compound	symmetry	system	method	remark	electron effective mass m* [m₀]
orthorhombic lutetium(III) sulfide (Lu2S3)	Pnma	ε_[001] = +1%, uniaxial	DFT (PBEsol)	-	0.40
rhombohedral strontium zinc oxide (SrZnO2)	R-3m	under biaxial strain of +1% in the (10-10) plane	r2SCAN meta-GGA	-	0.53
PbZn2STe2	Imm2	-	r2SCAN meta-GGA	doubtful	0.75
tetragonal PbRb2F2I4	I4/mmm	constrained to the Cs2PbF2I4 lattice	DFT (PBEsol)	doubtful: the gap is so narrow that the bands may be inverted	0.34
tetragonal NbGaBa2O6	P4/mmm	-	r2SCAN+D3(BJ)-ATM	doubtful	0.45
triclinic C4H20B4F2N2O6	P-1	at 3 GPa	rev-vdW-DF2	-	2.69
monoclinic Si2GeC3	Cm	-	GFN1-xTB (tight binding)	-	0.73
rhombohedral Sr2PI	R-3m	-	DFT (PBEsol)	-	0.42
Ag2HgSiS2Te2	C2	-	TASK	-	0.20
orthorhombic PbH3BrClF	Pnma	at 1 GPa	WC	-	1.27
tetragonal InAlAgLiS4	I-4	under +2.25% shear between [001] and [100]	r2SCAN meta-GGA	-	0.30
TiGeO4	Cm	-	PBEsol+U	-	0.82
hexagonal LaGdO3	P63/mmc	-	PBEsol+SOC	-	0.46
C17H22B10	P-1	at 0.5 GPa	TASK	doubtful	5.82
hexagonal Al4SiC4	-	-	r2SCAN meta-GGA	-	0.33
orthorhombic LaSeO	Cmce	-	r2SCAN meta-GGA	-	0.49
orthorhombic MgCd2S2Se	Imm2	-	DFT-LDA	-	0.14
rhombohedral CdLaPS	R-3m	-	BEEF-vdW	-	0.19
monoclinic CCl3F3Si	C2/m	ε_[100] = +2.4%, uniaxial	r2SCAN+D3(BJ)-ATM	doubtful	2.14
rhombohedral Sr3SiN3	R-3	-	PBEsol+D3(BJ)	-	1.68
monoclinic C6H8N2O4S	P21/m	-	rev-vdW-DF2	doubtful	2.84
In2MoWN6	R3	-	mBEEF	-	1.00
triclinic KPH	P1	ε_[100] = +1.5%, uniaxial	vdW-DF2	-	0.47
A-type yttria	-	ε_[1-100] = -2.4%, uniaxial	HSE06 hybrid DFT	-	0.76
triclinic C14H22CuN4	P-1	at 1 GPa	HSE06+D3(BJ)	doubtful: the cell isn't fully relaxed	4.11
HgZn3S4	R3m	-	DFT (PBEsol)	-	0.12
Hg2Mg4SeTe5	P3m1	-	DFT (PBEsol)	doubtful: the gap is so narrow that the bands may be inverted	0.04
SrPtCl6	R-3m	-	r2SCAN+D3(BJ)	doubtful	0.41
tetragonal lithium metaarsenite (LiAsO2)	P4/nmm	-	r2SCAN+D3(BJ)	-	0.28
double perovskite NbLaCa2O6	-	ε_[001] = -0.5%, uniaxial	r2SCAN meta-GGA	-	1.17
rhombohedral Tl2PbSe2O8	R-3m	-	r2SCAN meta-GGA	-	0.65
Ca4PbO5	I4	-	DFT (PBEsol)	-	0.88